Crystal & System & Theory & Result \\
\hline
otherwise clean Si(001)-2×1, with one Ga atom in the nearest like top site that isn't bonded to the site & reaction Cl* + H* → HCl(g) (recombinative desorption) at the two atoms of one dimer (Si-Cl and Si-H), 2.36 nm² cell & r²SCAN+rVV10 & ΔZPE of reaction (to separated products) -0.08 eV \\
(2×1)-reconstructed Si(100) carrying one H on every dimer atom & etch step (*Si)2(*SiH)SiH + F(g) → (*Si)2(*SiH)Si• + HF(g) (F• taking H), periodic surface cell, 1.18 nm² in area & r²SCAN+rVV10 & change in zero-point energy from the separated reactants to the separated products 0.04 eV \\